r2SCAN ΔSCF on r2SCAN+rVV10 geometries run on OH-terminated α-cristobalite SiO2(101) bearing 4.9 single Si–OH groups per square nanometer, C atom (in a molecule with no bond to the surface; bonded to H, 2 C and Ir; C-C 1.43 to 1.52 Å, C-Ir 2.12 Å; one of 4 alike) of intact adsorbed (1,5-cyclooctadiene)(ethylcyclopentadienyl)iridium, coverage 0.61 per nm² (remark: not checked against measurements) finished: core-level C 1s binding-energy shift (relative to C bonded to H, 2 C and Ir in gaseous Ir(EtCp)(cod), a mean over 4 such atoms) = 0.15 eV, initial-state part of the C 1s shift (relative to C bonded to H, 2 C and Ir in gaseous Ir(EtCp)(cod), a mean over 4 such atoms) = 0.68 eV, final-state (screening) part of the C 1s shift (relative to C bonded to H, 2 C and Ir in gaseous Ir(EtCp)(cod), a mean over 4 such atoms) = -0.53 eV
DFT-HSE06 run on V_Ga near the Al2O3/In0.5Ga0.5As(110) interface, 9.1 Å into the In0.5Ga0.5As from interface 2, the lower (110) face of In0.5Ga0.5As against Al2O3, at a site bonded to 4 As (remark: one site in one model; the defect moves or rebonds away from this site; this method missed its lab check) finished: trap energy ET − EV for the +1/-3 transition, with respect to the In0.5Ga0.5As valence band = 0.50 eV, depth of the (+1/-3) level below the In0.5Ga0.5As conduction band minimum = 0.02 eV, (+1/-3) charge transition level above the VBM of amorphous Al2O3 = 3.87 eV, (+1/-3) charge transition level below the CBM of amorphous Al2O3 = 1.56 eV
BEEF-vdW on rev-vdW-DF2 geometries run on bare Ta(110), ordered monolayer of the sulfonic acid C10H5F17O3S (R-SO3H → RSO3* + ½ H2, R = 1H,1H,2H,2H-perfluorodecyl), 2.61 molecules per nm², 1 per cell (remark: not checked against measurements) finished: average reaction energy per adsorbate (uncoated surface and gas as reference, negative = favourable) = -3.05 eV, bare-substrate work function = 5.01 eV
HSE06 on r2SCAN geometries run on amorphous indium gallium zinc oxide with an atomic ratio of In:Ga:Zn = 3:2:1, Ga atom (bonded to 5 O at 1.84 to 2.19 Å), defect-free, quenched sample 6 (remark: such values missed their lab check; a learned potential made the glass) finished: C_Q(⁷¹Ga) = -24.9 MHz
DFT-r2SCAN run on alpha-Ge, nitrogen–gallium complex (N_Ge–Ga_Ge), at the measured lattice, charge 0, C3v symmetry, atom: the defect's N, with 3 Ge and 1 Ga as neighbours finished: single-atom spring constant k_max along the stiffest direction with all other atoms clamped = 8.28 eV/Å², second-largest eigenvalue of the single-atom Hessian (all other atoms frozen) = 8.24 eV/Å², self-force constant along the softest principal axis with the rest of the lattice frozen = 7.57 eV/Å²
r2SCAN+rVV10 run on clean Si(001)-2×1, strained by +1.5% in its plane, reaction In (adatom) + Si (top layer) → In (top layer) + Si (adatom) (an adatom's exchange into the top layer), 2.44 nm² cell (remark: its electronic state is in doubt) finished: ΔZPE of reaction = 0.00 eV
DFT-r2SCAN run on O diffusion along the Σ9 (114)[1-10] symmetric tilt grain boundary in bcc W (remark: this method missed its lab check) finished: substitutional oxygen energy relative to the most stable oxygen state there = 1.23 eV, relative energy of interstitial O, referenced to the most stable O state there = 0.00 eV
RPBE on r2SCAN geometries run on substitutional Ta on the Ru site in amorphous Ru72B28, mean over sites (remark: the same calculation in r2SCAN missed its lab check; a learned potential made the glass; some hops differ from the host atom's; only 2 sites gave a value; sites were chosen for an easy hop of the host's atom) finished: excess activation energy of vacancy-mediated hopping over Ru's own (hop barrier difference less vacancy binding) = -0.42 eV
TASK run on O vacancy near the amorphous HfO2/amorphous In2O3 interface, 0.6 Å into the amorphous In2O3 from interface 1, at a site bonded to 1 Hf + 2 In (remark: one site in one model; the glass itself may hold the carrier; a lower state of another sort isn't counted; a lower structure may be missing; the same calculation in HSE06 missed its lab check) finished: (+2/0) charge transition level above the VBM of amorphous In2O3 = 1.64 eV
TASK on r2SCAN geometries run on MgZnO2:Ce (space group Pmc2₁) with Ce substituting 6.25% of Zn, [Ce_Zn] = 1.3×10²¹ cm⁻³, ordered alloy, periodic array of neutral dopants, at the undoped r2SCAN lattice, no spin-orbit coupling (remark: not checked against measurements) finished: mean energy of the minority-spin Ce f level in the conduction band (above the valence band edge) = 6.10 eV, bottom of the minority-spin Ce f level in the conduction band (above the valence band edge) = 5.60 eV, top of the minority-spin Ce f level in the conduction band (above the valence band edge) = 6.90 eV, filling of the minority-spin Ce f level in the conduction band = 0.0 %, share on Ce of the minority-spin Ce f level in the conduction band = 86 %
r2SCAN ΔSCF on r2SCAN+rVV10 geometries run on pristine (101) facet of anatase TiO2, Cl atom (in ClF2; bonded to 2 F, and to O of the surface) of reacted ClF3 (split into ClF2 (on O) and F (on Ti)), coverage 0.86 per nm² (remark: its lab check passed, but had no case like this; other products may be lower; less sure, as electrons probably drifted into a level that the hole pulls down) finished: EB(Cl 2p3/2) (adsorbate-free surface E_vac = 0, calibrated to one experimental line) = 209.66 eV
r2SCAN ΔSCF on r2SCAN+rVV10 geometries run on Ir(111), with a quarter layer of O in fcc hollows (2×2), Cl atom (bonded to Ge, and to Ir of the surface) of intact adsorbed GeCl4, coverage 0.98 per nm² (remark: not checked against measurements; at best metastable, as a reacted form is lower) finished: BE(Cl 2p3/2) + Φ(adsorbate-free surface) − BE(Cl 2p3/2, Cl bonded to Ge in GeCl4 gas) = -2.55 eV, Cl 2p3/2 BE shift, initial-state part (adsorbate-free surface WF added, reference: Cl bonded to Ge in gas-phase GeCl4) = 0.39 eV, Cl 2p3/2 BE shift due to final-state effects, referenced to Cl bound to Ge in GeCl4 vapor (WF of the adsorbate-free surface added to the BE) = -2.94 eV